Calculated properties

r2SCAN with HSE06 band edges run on trigonal germanium nitride (No. 159), missing N atom (VN), 6c position, (x, y, z) = (0.0, 0.68, 0.04) (remark: further charges may be stable) finished: transition level ε(+/0) measured from the VBM = 1.85 eV, transition level ε(+/0) measured down from the CBM = 1.94 eV, transition level ε(0/−) measured from the VBM = 2.39 eV, transition level ε(0/−) measured down from the CBM = 1.40 eV, transition level ε(−/2−) measured from the VBM = 3.76 eV, transition level ε(−/2−) measured down from the CBM = 0.04 eV
r2SCAN with HSE06 band edges run on orthorhombic zinc gallate (No. 74), Cl incorporated on the O sublattice (ClO), 8i position, fractional coordinates 0.24, 0.25, 1.0 finished: transition level ε(+/0) measured from the VBM = 3.34 eV, transition level ε(+/0) measured down from the CBM = 0.03 eV